{"formula": "SSb₂Te₂", "case": "two-dimensional (2D) nanosheet, +0.75% in-plane biaxial strain", "xc": "PBE+D2", "total energy per atom referenced to zero strain [meV/atom]": 0.939, "mean in-plane 2D stress (positive = tensile) [N/m]": 0.681}
{"formula": "AlNTa", "sg": "P4/nmm, No. 129", "xc": "SCAN", "density of electronic states g(E) within roughly 0.2 eV on either side of the Fermi level [states/eV per atom]": 0.334}
{"formula": "RuCuAl4", "sg": "P21/m", "case": "-3% uniaxial strain along [001]", "xc": "PBEsol", "cell parameter a [Å]": 4.158, "length of lattice vector b [Å]": 5.690, "c [Å]": 8.029, "density [g/cc]": 4.772, "average nearest-neighbour interatomic distance [Å]": 2.460, "minimum first-shell coordination distance d_min of Al [Å]": 2.450}
{"formula": "AlBN₃Sc", "sg": "P3m1, No. 156", "xc": "MACE-MPA-0 (machine-learned potential)", "remark": "without LO-TO splitting", "ω_max(Γ) [cm^-1]": 1053}
{"formula": "C₅Si₄Zr", "sg": "P3m1, No. 156", "xc": "PBE", "cell volume per atom [Å³/atom]": 11.6}
{"formula": "NaAgPdH4", "sg": "I-4m2", "xc": "HSE06@PBE", "calculated smallest direct gap [eV]": 1.994}
{"formula": "ordered MoS₁.₅Se₀.₅", "sg": "P3m1, No. 156", "xc": "rVV10", "cell parameter a [Å]": 3.249, "c [Å]": 12.59, "density [g/cc]": 5.294, "average nearest-neighbour interatomic distance [Å]": 2.459}
{"formula": "Co₅Rh₂Ru₂Ta₃", "sg": "Pmm2, No. 25", "xc": "PBE", "maximum distance from Rh to its first-shell neighbors [Å]": 2.701}